First-principles data

When a Zn atom (neighbours O at 1.94, 1.96 and 1.97 Å; H at 1.74 Å; nearest metal Zn at 3.03 Å; 1.74 Å from the defect) at an O vacancy holding one H (charge +1; as H on metal; the missing O was bonded to 1 In and 3 Zn; nearest metals Zn at 1.9 Å, In at 2.1 Å, Zn at 2.3 Å, Zn at 2.8 Å and Zn at 3.2 Å) in amorphous In-Zn oxide (In:Zn = 1:3) is calculated with DFT (r2SCAN) (remark: such values missed their lab check; a learned potential made the glass), the ⁶⁷Zn quadrupolar coupling constant C_Q is 22.8 MHz and the asymmetry parameter η of the electric field gradient tensor is 0.51. When a Zn atom (bonded to 4 O; 2.33 Å from the defect) at an O vacancy holding one H (charge +1; as H on metal; the missing O was bonded to 1 Ga and 2 Zn; nearest metals Ga at 1.5 Å, Zn at 2.0 Å, Zn at 2.6 Å, Ga at 2.9 Å and Ga at 2.9 Å) in a-InGaZnO4 (cooling rate 3 K/ps) is calculated with DFT (r2SCAN) (remark: such values missed their lab check; a learned potential made the glass; includes a lasting rearrangement of the glass), the ⁶⁷Zn quadrupolar coupling constant C_Q is 20.1 MHz and the asymmetry parameter η of the electric field gradient tensor is 0.84. We ran DFT (r2SCAN) on a Zn atom (bonded to 4 O at 1.93 to 2.08 Å) in In-Ga-Zn oxide (amorphous, 1:1:2 metal atomic ratio) (defect-free, melt-quenched sample 3) (remark: such values missed their lab check; a learned potential made the glass) and found that its ⁶⁷Zn quadrupolar coupling constant C_Q is -18.0 MHz and its asymmetry parameter η of the electric field gradient tensor is 0.66. We ran DFT (r2SCAN) on a Zn atom (bonded to 4 O; 3.88 Å from the defect) at interstitial H (charge -1; as H on metal; nearest metals Zn at 1.6 Å, Ga at 1.8 Å, In at 3.0 Å, In at 3.2 Å and Zn at 3.3 Å) in In-Ga-Zn oxide (amorphous, 2:1:1 metal atomic ratio) (remark: such values missed their lab check; a learned potential made the glass; usually not the lowest form at this charge) and found that its ⁶⁷Zn quadrupolar coupling constant C_Q is -15.1 MHz and its asymmetry parameter η of the electric field gradient tensor is 0.59.